{"formula": "gallium nitride (GaN)", "case": "substitutional Tc on the Ga site, charge +2, spin 1, about C3v symmetry, nucleus: Ga with 4 N at 1.92 to 2.04 Å, 3.21 Å from the atom with the most spin, mean of 3 alike", "xc": "hybrid DFT (HSE06)", "remark": "the isotropic part lacks core polarization", "smallest-magnitude principal value of the ⁶⁹Ga hyperfine tensor [MHz]": 28.6, "middle principal value of A(⁶⁹Ga) by magnitude [MHz]": 28.8, "principal value of A(⁶⁹Ga) with the greatest magnitude [MHz]": 38.9}
{"formula": "beta-Ga2O3", "case": "substitutional Sr on the Ga site, charge +1, spin 1, on the Ga site with 6 O at a mean 2.00 Å, about Cs symmetry, nucleus: Ga with 6 O at 1.93 to 2.08 Å, 4.11 Å from the atom with the most spin, mean of 2 alike", "xc": "hybrid DFT (HSE06)", "remark": "a lower, rearranged state exists; the isotropic part lacks core polarization", "smallest-magnitude principal value of the ⁶⁹Ga hyperfine tensor [MHz]": -13.7, "middle principal value of A(⁶⁹Ga) by magnitude [MHz]": -17.0, "principal value of A(⁶⁹Ga) with the greatest magnitude [MHz]": -17.2}
{"formula": "indium gallium zinc oxide (InGaZnO4)", "sg": "No. 10", "case": "substitutional Re on the Ga site, Ga and Zn ordered in rows, charge +1, spin 3/2, about C1 symmetry, nucleus: Ga with 5 O at 1.85 to 2.21 Å, 3.5 Å from the atom with the most spin", "xc": "hybrid DFT (HSE06)", "remark": "the isotropic part lacks core polarization", "smallest-magnitude principal value of the ⁶⁹Ga hyperfine tensor [MHz]": 69.7, "middle principal value of A(⁶⁹Ga) by magnitude [MHz]": 69.7, "principal value of A(⁶⁹Ga) with the greatest magnitude [MHz]": 77.3}